a slab model of the monoclinic HfO2 (001) surface (P21/c, free-standing, 6 cation layers) (H2O uptake: 3 per 26 Å² per face) was studied in one-shot HSE06 on r2SCAN+rVV10 orbitals and geometries (remark: not checked against measurements), where its E_form from bulk monoclinic P21/c and free molecular H2O at 0 K equals -79.0 meV per cation.
Within r2SCAN+rVV10, a slab model of the monoclinic ZrO2 (111) surface (P21/c, free-standing, 5 cation layers) (H2O uptake: 1 per 49 Å² per face) (remark: not checked against measurements) is found to have an E_form from bulk monoclinic P21/c and free molecular H2O at 0 K of 309.8 meV per cation.